Computed values

formula & space group & system & method & vacuum work function [eV] \\
\hline
La2Sc & R32 & (10-10) surface, 5.3 Å film & r²SCAN & 3.03 \\